DFT (PBEsol) predicts that CuAl₄ (#139) has a formation energy of -0.1 eV/atom.

DFT (r2SCAN) gives Mg₅PdSi (#123) a formation energy of -0.3 eV/atom.

DFT (r2SCAN) gives YIn₂N₃ (#36) a formation energy of -0.6 eV/atom.

DFT (r2SCAN) gives Rb₃Bi₂SbF₁₂ (#33) a formation energy of -2.7 eV/atom.

DFT (PBEsol) gives Au4Ge3 (I-43d) a formation energy of 0.1 eV/atom.

hybrid DFT (HSE06) predicts that BaNbO₂N (#99) has a formation energy of -2.3 eV/atom.

hybrid DFT (HSE06) predicts that Li2Pb2O3 (I213) has a formation energy of -1.2 eV/atom.

DFT (r2SCAN) gives Zr₃N₁₂Te₄ (#125) (no spin) a formation energy of 0.1 eV/atom.

DFT (PBEsol) predicts that CaHf₅TiTaCo₇Sb₈ (#160) has a formation energy of -0.7 eV/atom.

DFT (r2SCAN) predicts that C15 PrNi₂ has a formation energy of -0.2 eV/atom.

DFT (r2SCAN) gives chromium(II) chloride (#58) a formation energy of -1.4 eV/atom. In the lab, it shows a formation enthalpy of -1.366 eV/atom (orthorhombic, 298 K).

r²SCAN+rVV10 predicts that TaNb₂Te (#129) has a formation energy of -0.3 eV/atom.

DFT (r2SCAN) predicts that SrPbLa₂Ni₂Ru₂O₁₂ (#146) has a formation energy of -2.1 eV/atom.

DFT (r2SCAN) predicts that boron monosulfide (#87) has a formation energy of -0.4 eV/atom.

r²SCAN+U gives CsCuO (#142) a formation energy of -1.1 eV/atom.

DFT (r2SCAN) predicts that SnGeSi₂ (#24) has a formation energy of 0.1 eV/atom.